Calculated properties

formula	symmetry	case	theory	remark	result
amorphous In-Zn-O with In:Zn = 1:1	-	hydroxyl's O at an O vacancy holding two H (charge +2)	r2SCAN ΔSCF	a learned potential made the glass; some sites aren't minima in HSE06; some sites include a lasting rearrangement of the glass	site-to-site variation (1σ) in the O 1s core-level shift across 7 sites 0.20 eV
complex of hydrogen with silicon-site nitrogen close to where Si4O5N2 meets (001)-oriented Si	-	2.1 angstroms inside the silicon from interface 1	HISS	one site in one model; includes a wider rearrangement of the stack; the defect moves or rebonds away from this site; its rebonding leaves an atom further out short of a bond; its depth differs with its charge; not checked against measurements	energy required to remove the H atom to a free neutral atom at fixed defect charge -1 2.07 eV
amorphous In-Ga oxide (In:Ga = 1:1)	-	Ga atom (with a share of the trapped electrons; neighbours O at 1.88, 1.90 and 1.95 Å; nearest metal In at 2.70 Å; 4.09 Å from the defect) at interstitial H (charge -1; as a hydroxyl; nearest metals Ga at 2.3 Å, Ga at 2.5 Å, In at 2.6 Å, Ga at 2.6 Å and In at 2.9 Å)	r2SCAN ΔSCF	not checked against measurements; a learned potential made the glass; metals trap two of the electrons, and in HSE06 such forms are almost never as stable as charge +1; includes a lasting rearrangement of the glass; without the cell's charged background, about 0.2 eV higher per unit of positive charge	Ga 2p core-level binding energy shift relative to the Ga average in the defect-free film -0.18 eV
monoclinic ZrO2	P21/c	nitrogen interstitial (N_i), spin-polarized, total moment 1 μB at charge state +2 and 0 μB at charge state +1	HISS	such values missed their lab check	Franck–Condon energy E_FC in final charge state +2, from the ground-state geometry of initial charge state +1 1.97 eV; Huang–Rhys factor in charge state +2, starting from the geometry of charge state +1 48; effective harmonic phonon energy of the q = +2 potential energy curve in the +2/+1 configuration coordinate diagram 38 meV; Franck–Condon energy E_FC in final charge state +1, from the ground-state geometry of initial charge state +2 2.13 eV; Huang–Rhys factor in charge state +1, starting from the geometry of charge state +2 34; effective harmonic phonon energy of the q = +1 potential energy curve in the +2/+1 configuration coordinate diagram 60 meV
amorphous In-Ga-Zn oxide (In:Ga:Zn = 1:3:6)	-	O atom (neighbours Zn at 2.04 Å (which has 5 O), Zn at 2.07 Å (4 O), In at 2.08 Å (5 O), Zn at 2.15 Å (4 O); 2.41 Å from the defect) at an O vacancy (charge +2; the missing O was bonded to 1 In and 3 Zn; nearest metals Zn at 2.2 Å, Zn at 2.2 Å, Zn at 2.3 Å, In at 2.4 Å and Zn at 3.0 Å)	LAK with a full core hole on r2SCAN geometries	such values missed their lab check; a learned potential made the glass; includes a lasting rearrangement of the glass	E_onset(with defect) − E_onset(without defect) for the same atom's O K-edge absorption -0.11 eV; O K-edge XAS centroid shift vs. the same atom in the defect-free structure 0.24 eV
low-density amorphous InGaZnO4 (4.75 g/cm³)	-	O vacancy holding one H (charge 0; as H on metal; the missing O was bonded to 1 In, 1 Ga and 1 Zn; nearest metals In at 2.1 Å, Zn at 2.1 Å, Ga at 3.0 Å, Ga at 3.5 Å and Zn at 3.7 Å)	HSE06 on r2SCAN geometries	not checked against measurements; a learned potential made the glass; this form is never the stable one in HSE06	standard deviation of the complete electron paramagnetic resonance line shape from hyperfine coupling to indium, gallium and hydrogen nuclei 750.7 mT; rms width of the whole ESR spectrum from In, Ga and H hyperfine coupling with the dominant nucleus omitted 7.2 mT; participation ratio (PR) of the spin density as a fraction of a roughly 170-atom cell 0.015
α-GaN	-	fluorine replacing nitrogen complexed with indium replacing gallium (FN–InGa), lowest formation energy configuration for each q	r2SCAN	not checked against measurements	algebraically smallest eigenvalue of P_ij, the elastic dipole tensor, in the 0 charge state (positive if the crystal expands) 7.2 eV; intermediate principal elastic dipole component, charge 0 (sign convention: positive = expansive) 15.5 eV; largest eigenvalue of the defect force-dipole tensor at charge 0 (positive when the defect expands the lattice) 18.1 eV
amorphous mixed oxide of indium, gallium and zinc in the atomic proportions 2:1:3	-	O atom (bonded to 1 In and 2 Zn; to 1 In and 3 Zn without the defect; 1.97 Å from the defect) at interstitial H (charge -1; as a hydroxyl; nearest metals Zn at 2.5 Å, In at 2.7 Å, Zn at 2.7 Å, Zn at 2.8 Å and In at 3.1 Å)	r2SCAN	not checked against measurements; a learned potential made the glass; metals trap two of the electrons, and in HSE06 such forms are almost never as stable as charge +1; includes a lasting rearrangement of the glass; without the cell's charged background, about 0.2 eV higher per unit of positive charge; with the core hole its sign may differ	O 1s binding energy shift in the initial-state approximation, relative to the O mean in the pristine film 0.11 eV; initial-state ΔBE(O 1s) vs. the same atom without the defect 0.26 eV